Calculated properties

Within HSE06 on r2SCAN geometries, an O atom (bonded to 1 In, 1 Ga and 1 Zn at 1.83 to 2.23 Å) in InGaZnO4 in a low-density amorphous state at 5.53 g/cm³ (non-defective cell, melt-quench realization 3) (remark: such values missed their lab check; a learned potential made the glass) is found to have a ¹⁷O quadrupole coupling C_Q (eQV_zz/h) of -3.51 MHz.